DFT results

Sb2S3 in Pnn2 by r²SCAN → calculated density 3.98 g/cc, energy relative to the most stable decomposition products 27 meV/atom, cohesive energy 3.07 eV/atom [measured: Sb2S3 (Pnma): density 4.64 g/cm³ (288 to 298 K), cohesive energy 3.12 eV per atom (heats of formation)]
PBr$_{7}$Cl$_{10}$ in R3 by r²SCAN+D3 → net magnetization 0.00 μB per atom
HfNF in P63/mmc by r²SCAN → net magnetization 0.00 μB per atom
cubic double perovskite strontium aluminum tantalate by HSE → calculated min. direct gap 5.22 eV
calcium gadolinium aluminum oxide in I4mm by r²SCAN → maximum magnetic moment on an individual atom 6.85 μB, magnetization 0.00 T, lowest energy among non-FM spin configurations, referenced to FM -1 meV per magnetic atom
HfMoO$_{4}$(TeO$_{3}$) in P3 by r²SCAN+D4 → exfoliation energy per unit area 25.8 meV Å⁻²
Li$_{2}$VO$_{2}$ in P$\bar{3}$m1 by r²SCAN linear response → Weiss constant θ from linear-response J$_{ij}$ -1213 K
ordered CsSr$_{0.5}$Ca$_{0.5}$Br$_{3}$ in C2/m by optB86b-vdW → calculated density 3.80 g/cc, energy relative to the most stable decomposition products 8 meV/atom